C12H12CoN10O10S2 [P-1] was studied in r²SCAN+rVV10, where its B/G ratio equals 2.29, its speed of sound (longitudinal) equals 3.84 km s⁻¹, its v_t equals 2.02 km s⁻¹, its Debye velocity equals 2.26 km s⁻¹, its T_Debye equals 306 K and its minimum lattice thermal conductivity κ_min equals 0.91 W m-1 K-1.
Within r2SCAN, La2Co4InGe3 [P-4m2] is found to have a modulus of the indium nuclear quadrupole coupling e²Qq/h of 290 MHz and an In NQR frequency ν_NQR (highest line) of 48.3 MHz.
Within r²SCAN+rVV10, Mg3SnTe4 [P2/c] is found to have an average Bader charge of Mg of 1.63 e, an average Bader charge of Sn of 0.78 e and an average Bader charge of Te of -1.42 e.
CsInTe2 [C2/c] was studied in r²SCAN+rVV10, where its E(VB) − E(VB−1) equals 0.00 eV.
Within r²SCAN+U, RbNaCu2F6 [Pmmm] is found to have a calculated direct band gap of 1.83 eV.
Within r2SCAN, Tl2NpTa3O12 [R-3m] is found to have a Tl 6s electron count per atom (filled states) of 1.9, an occupied Tl 6s band center relative to the valence band maximum of -3.27 eV, a Tl 6p electron count per atom (filled states) of 0.4, an occupied Tl 6p band center relative to the valence band maximum of -2.72 eV, a Np 6d electron count per atom (filled states) of 1.7 and an occupied Np 6d band center relative to the valence band maximum of -3.83 eV.
Within r2SCAN, RbAg2Pb2F7 [Immm] is found to have an atomic volume of 17.9 Å3/atom.
MgRh2Si [Fm-3m] was studied in r2SCAN, where its ε_1 at 633 nm equals 2.5 and its ε″(633 nm) equals 15.
Within r2SCAN, CrAu4 [I4/m] is found to have a DOS at the Fermi level of 0.25 per eV per atom.
AgBiSCl2 [Cmcm] was studied in r2SCAN, where its modulus of the chlorine nuclear quadrupole coupling e²Qq/h equals 11.4 MHz and its Cl NQR frequency ν_NQR (highest line) equals 5.78 MHz.
Within r2SCAN, V3Ni4P4 [Pm] is found to have a rigidity modulus of 98.2 GPa, an E of 250 GPa, a ν of 0.27, a D_calc of 6.25 g/cc, a bulk modulus B of 182 GPa and an A^U of 0.20.
Within r²SCAN+U, MgNiCoF6 [P-31c] is found to have a Curie point of 34 K, a T_ord (mean field) of 48 K, a paramagnetic Curie–Weiss temperature of -46 K, a magnon band width of 13 meV, a spin-wave stiffness of 104 meV Å² and an A_exch of 0.42 pJ/m.